Computed values

Compound  Case  Method  Remark  Result
an O vacancy with added 2 H near the interface of amorphous HfO2 on amorphous Al2O3  0.1 Å into the amorphous Al2O3 from interface 1  r2SCAN  one site in one model; includes a wider rearrangement of the stack; the same calculation in HSE06 missed its lab check  transition level above valence band of amorphous HfO2 (+2/0) 2.92 eV
oxygen vacancy near the a-HfO2/a-SiO2 interface  at a depth of 2.7 Å in amorphous HfO2 from interface 1  TASK  one site in one model; the same calculation in HSE06 missed its lab check  transition level above valence band of amorphous HfO2 (+1/0) 3.73 eV